DFT results

VWB4 (Immm) was studied in PBEsol+SOC, where its mean density of states in a window of roughly ±0.2 eV centred on EF equals 0.455 states/eV per atom. MgScPt (I4mm) was studied in GGA-PBEsol, where its bulk modulus B equals 87 GPa. Within DFT-LDA, As2S5 (Fdd2) is found to have a mean atomic volume of 24.3 Å^3/atom. 2H-AuAlO2 was studied in r2SCAN meta-GGA, where its formation energy from the elements equals -2.13 eV per atom.